Computed values

1. thorium ruthenium silicide ThRuSi$_3$ [I4mm]: DFT-r2SCAN N(E$_F$) including spin-orbit coupling 0.32 per eV per atom
2. Ca2PdPt3Al4 [P-4m2]: DFT-r2SCAN N(E$_F$) including spin-orbit coupling 0.41 per eV per atom